| compound | system | method | remark | hydrogen binding energy at ε$_F$ = ε$_{VBM}$(Si), taking interstitial H at a depth of 5.5 Å in Si as the reference (positive when binding is favourable) [eV] | H binding energy referenced to an interstitial site 5.5 Å inside the Si (Fermi level at the center of the Si bandgap, positive if favorable) [eV] | binding energy with respect to the hydrogen interstitial 5.5 Å deep in the silicon (positive when bound) for a Fermi level at the silicon conduction band edge [eV] |
|---|---|---|---|---|---|---|
| In on Si's site with added H near the interface of Si4O5N2 on Si(001) | 3.4 Å into the Si from interface 1 | HSE | one site in one model; not checked against measurements | 1.06 | 1.17 | 0.58 |